DFT results

[r2SCAN meta-GGA] tetragonal La2YCoSn [P4/mmm]: ħω_p = 3.83 eV, Fermi-surface rms average of v_F = 5.75 ×10⁵ m/s, resistivity–mean free path product (ρλ) = 19.7 ×10⁻¹⁶ Ω m², minimum plasma frequency = 3.48 eV, ħω_p (max) = 3.99 eV, figure of merit ρλ along the optimal transport axis = 18.7 ×10⁻¹⁶ Ω m²
[r2SCAN meta-GGA] cubic Ag2Mg2F7 [Fd-3m]: ħω_p = 0.48 eV, Fermi-surface rms average of v_F = 0.73 ×10⁵ m/s, resistivity–mean free path product (ρλ) = 194 ×10⁻¹⁶ Ω m², degree of transport spin polarisation = -100 %